- K3Au3Bi2 (R-3m, No. 166): r2SCAN+rVV10 formation enthalpy -0.41 eV per atom